Simulation summary

[PET-MAD-S 1.6 (machine-learned potential)] Ga2 Na1 Zn2 in I4/mmm, #139, (100)-oriented surface, 5.9 Å slab: surface energy σ = 0.74 J/m2
[MACE-MPA-0+D3(BJ) (machine-learned potential)] In1 O3 Sc1 in P3m1, #156, (11-20)-oriented surface, 6.7 Å slab: surface energy σ = 1.65 J/m2
[GGA-PBE] Ga2Al2P3As in Cm, (010) surface, 3.9 Å film: surface energy σ = 0.56 J/m2
[PBE+D3(BJ)] Al1 Ga2 N3 in Imm2, #44, (100)-oriented surface, 9.5 Å slab (remark: doubtful: it includes the strain energy of another functional's geometry): surface energy σ = 2.35 J/m2
[EAM (force field)] AuCu4 in R-3m, (10-11) surface, 6.9 Å film: surface energy σ = 1.43 J/m2; vs experiment: Cu0.8Au0.2 (alloy): mean surface energy = 1.16 J/m² (1123 K)
[PBE+D3(BJ)] pilsenite (Bi4Te3), (11-20)-oriented surface, 4.4 Å slab (remark: doubtful: it includes the strain energy of another functional's geometry): surface energy σ = 0.47 J/m2
[CHGNet 0.3.0 (machine-learned potential)] B27 titanium monosilicide, (100)-oriented surface, 9.7 Å slab: surface energy σ = 1.57 J/m2
[GGA-PBE] O4 Ti1 V1 in I-4m2, #119, (100)-oriented surface, 3.8 Å slab: surface energy σ = 0.40 J/m2
[PBE+D3(BJ)] 2H-gallium(III) antimonide, (11-20)-oriented surface, 6.5 Å slab (remark: doubtful: it includes the strain energy of another functional's geometry): surface energy σ = 0.63 J/m2
[GGA-PBE] ordered Sc0.25In0.5Al0.25N in Cm, #8, (010)-oriented surface, 6.8 Å slab (remark: doubtful: it includes the strain energy of another functional's geometry): surface energy σ = 1.39 J/m2
[GGA-PBE] epsilon-titanium(II) hydride, (101)-oriented surface, 7.6 Å slab (remark: doubtful: it includes the strain energy of another functional's geometry): surface energy σ = 1.23 J/m2
[GGA-PBE] In1 Ni2 Sb1 in Pmn2_1, #31, (100)-oriented surface, 7.6 Å slab: surface energy σ = 1.02 J/m2
[r²SCAN] Ni3In2Bi2 in C2/m, (001) surface, 15.4 Å film: surface energy σ = 0.76 J/m2
[GGA-PBE] N1 Ru1 V1 in I-4m2, #119, (100)-oriented surface, 6.1 Å slab: surface energy σ = 1.58 J/m2
[GGA-PBEsol] niobium(IV) oxide (NbO2) in C2/m, #12, (001)-oriented surface, 12.6 Å slab: surface energy σ = 0.94 J/m2
[RPBE] Pd1 Pt1 Si2 in Pmc2_1, #26, (010)-oriented surface, 6.0 Å slab (remark: doubtful: it includes the strain energy of another functional's geometry): surface energy σ = 1.74 J/m2